1. an isolated pair of neutral Mn and Sb atoms, lowest electronic state found, relative to the separate atoms: scalar-relativistic r²SCAN (remark: not checked against measurements) pair potential V(r) at r = 2.2 Å -0.968 eV, pair potential V(r) at r = 2.4 Å -1.410 eV
2. neutral Ne atom interacting with a neutral Hg atom in vacuum, zero of energy at infinitely separated atoms, lowest electronic state obtained: scalar-relativistic Hartree-Fock (remark: not checked against measurements) pair potential V(r) at r = 0.25 Å 7695.6 eV, pair potential V(r) at r = 0.3 Å 4937.0 eV, pair potential V(r) at r = 0.35 Å 3326.2 eV, pair potential V(r) at r = 0.4 Å 2332.4 eV, pair potential V(r) at r = 0.45 Å 1677.8 eV, pair potential V(r) at r = 0.5 Å 1226.4 eV
3. neutral Y atom interacting with a neutral Xe atom in vacuum, zero of energy at infinitely separated atoms, lowest electronic state obtained: scalar-relativistic CCSD(T) (remark: not checked against measurements) pair potential V(r) at r = 0.4 Å 5662.8 eV, pair potential V(r) at r = 0.45 Å 4057.1 eV, pair potential V(r) at r = 0.5 Å 3019.8 eV, pair potential V(r) at r = 0.6 Å 1758.0 eV, pair potential V(r) at r = 0.7 Å 1040.4 eV, pair potential V(r) at r = 0.8 Å 633.5 eV
4. neutral Ag atom interacting with a neutral Tl atom in vacuum, zero of energy at infinitely separated atoms, lowest electronic state obtained: scalar-relativistic LDA (remark: not checked against measurements) pair potential V(r) at r = 0.4 Å 8384.4 eV, pair potential V(r) at r = 0.45 Å 5852.0 eV, pair potential V(r) at r = 0.5 Å 4220.4 eV, pair potential V(r) at r = 0.6 Å 2353.8 eV, pair potential V(r) at r = 0.7 Å 1359.1 eV, pair potential V(r) at r = 0.8 Å 804.8 eV